Computed values

With r2SCAN, we obtain for cubic PbZr₃O₄F₆ (Fm3̄m, no. 225) (600 K) a phonon thermal conductivity of 1.7 W/m-K, a phonon thermal conductivity of the isotopically pure crystal of 1.7 W/m-K, a lattice thermal conductivity of a polycrystal with 100 nm grains of 1.6 W/m-K, a lattice thermal diffusivity of 0.51 mm²/s, a C_V of 3.34 MJ/(m³ K) and a heat-capacity-weighted relative anharmonic linewidth (% of phonon frequency) of 5.1.